Computed values

Task: estimate the r2SCAN result for bcc Mo symmetric tilt Σ9 (221)/[1$\bar{1}$0] GB with P solute (X_Mo substitutional at the GB, distance to GB plane 0.8 Å, one X atom per 0.89 nm²) (remark: this method missed its lab check).
Answer: impurity segregation energy with respect to the substitutional position in bulk Mo (negative = attractive) -1.33 eV